With HSE06 on r2SCAN geometries, we obtain for an In atom (bonded to 5 O; 3.24 Å from the defect) at interstitial H (charge -1; as H on metal; nearest metals Zn at 1.8 Å, In at 1.9 Å, Zn at 2.7 Å, Ga at 2.7 Å and In at 2.8 Å) in amorphous InGaZnO4 of low density (5.24 g/cm³) (remark: such values missed their lab check, which had only other elements; a learned potential made the glass; usually not the lowest form at this charge; includes a lasting rearrangement of the glass) a QCC C_Q for In-115 of 234 MHz.

Calculations on an In atom (bonded to 5 O at 2.08 to 2.20 Å) in In-Ga-Zn oxide (amorphous, 10:1:1 metal atomic ratio) (defect-free, melt-quenched sample 2) with r2SCAN (remark: such values missed their lab check, which had only other elements; a learned potential made the glass) yield a QCC C_Q for In-115 of 173 MHz and a quadrupole asymmetry parameter η of 0.68.

With HSE06 on r2SCAN geometries, we obtain for an In atom (bonded to 5 O at 2.08 to 2.20 Å) in glassy In2O3 (defect-free, melt-quenched sample 1) (remark: such values missed their lab check, which had only other elements; a learned potential made the glass) a QCC C_Q for In-115 of 123 MHz.

With HSE06 on r2SCAN geometries, we obtain for an In atom (bonded to 6 O and 1 H; to 6 O without the defect; 2.23 Å from the defect) at interstitial H (charge -1; as H on metal; nearest metals Zn at 1.9 Å, In at 2.0 Å, In at 2.2 Å, Zn at 3.2 Å and Ga at 3.3 Å) in In-Ga-Zn oxide (amorphous, 5:1:6 metal atomic ratio) (remark: such values missed their lab check, which had only other elements; a learned potential made the glass; usually not the lowest form at this charge) a QCC C_Q for In-115 of -321 MHz.

With LAK on r2SCAN geometries, we obtain for an In atom (bonded to 6 O; 2.63 Å from the defect) at interstitial H (charge -1; as a hydroxyl; nearest metals In at 2.6 Å, Zn at 2.6 Å, In at 2.6 Å, In at 2.6 Å and Zn at 2.7 Å) in amorphous In-Ga-Zn oxide (In:Ga:Zn = 2:1:1) (remark: such values missed their lab check, which had only other elements; a learned potential made the glass; it may ionize in a larger cell; metals trap two of the electrons, and in HSE06 such forms are almost never as stable as charge +1) a QCC C_Q for In-115 of -222 MHz.